Calculated properties

Formula & Space group & Method & Remark & Result \\
\hline
KNa2Au3BiSb & R3m & DFT (PBEsol) & - & GH 15.45 GPa; Hill Young's modulus EH 39.43 GPa; single-crystal elastic constant C11 52.13 GPa; single-crystal elastic constant C12 25.73 GPa; single-crystal elastic constant C13 17.68 GPa; single-crystal elastic constant C33 41.68 GPa \\
Mg2NbRh4In & P4/mmm & PET-OMat-S (machine-learned potential) & - & GH 62.76 GPa; Hill Young's modulus EH 165.4 GPa; single-crystal elastic constant C11 247.7 GPa; single-crystal elastic constant C12 85.87 GPa; single-crystal elastic constant C13 124.4 GPa; single-crystal elastic constant C33 197.8 GPa \\
K2Na2Cu4Te3Se & Cm & DFT (PBEsol) & - & GH 21.14 GPa; Hill Young's modulus EH 53.00 GPa; maximum zone-centre phonon frequency ω_max of the modelled cell 218.0 cm-1; enthalpy of mixing ΔH_mix from the P-3m1 end members KNaCu2Te2 and KNaCu2Se2 10.26 meV atom⁻¹; ν_VRH 0.254; longitudinal acoustic velocity (polycrystalline average) 3.678 km/s \\
Ba3P2O2Se6 & P-3m1 & DFT (PBEsol) & - & GH 11.86 GPa; Hill Young's modulus EH 31.62 GPa; single-crystal elastic constant C11 37.15 GPa; single-crystal elastic constant C12 25.38 GPa; single-crystal elastic constant C13 20.91 GPa \\
PbHgSSe & P3m1 & PET-OMAD-S (machine-learned potential) & - & GH 15.18 GPa; Hill Young's modulus EH 41.01 GPa; single-crystal elastic constant C11 69.57 GPa; single-crystal elastic constant C12 32.25 GPa; single-crystal elastic constant C13 33.89 GPa; single-crystal elastic constant C33 73.17 GPa \\
SrBO3 & P1 & DFT (PBEsol) & - & GH 26.93 GPa; Hill Young's modulus EH 69.65 GPa; ν_VRH 0.293; longitudinal acoustic velocity (polycrystalline average) 5.055 km/s; shear sound speed (polycrystalline) 2.734 km/s \\
Co3RhO8 & R-3m & rVV10 & doubtful & GH 31.71 GPa; Hill Young's modulus EH 84.31 GPa; single-crystal elastic constant C11 304.9 GPa; single-crystal elastic constant C12 108.3 GPa; single-crystal elastic constant C13 25.03 GPa; single-crystal elastic constant C33 61.10 GPa \\
Li2CdSnTe4 & I-4 & PET-MAD-S 1.6+D3(BJ) (machine-learned potential) & - & GH 11.14 GPa; Hill Young's modulus EH 29.35 GPa; single-crystal elastic constant C11 34.89 GPa; single-crystal elastic constant C12 21.41 GPa; single-crystal elastic constant C13 22.94 GPa; single-crystal elastic constant C33 37.52 GPa \\